{"formula": "CaMnCl6", "sg": "C2", "case": "neutral Cl vacancy (site 2 of 3), 32-atom cell", "xc": "DFT-LDA", "net spin magnetisation per cell [μB]": 13, "largest local spin magnetic moment μ_spin [μB]": 3.849}